Calculated properties

Compound & Space group & Method & Remark & Net moment [μB/atom] \\
\hline
monoclinic Ag2 Cd1 S1 Se3 Si1 & Cm & HSEsol & - & 0.00 \\
hexagonal Ge1 Mo2 Ni3 & P6$_3$/mmc & r²SCAN & the magnetic order is undecided & 0.00 \\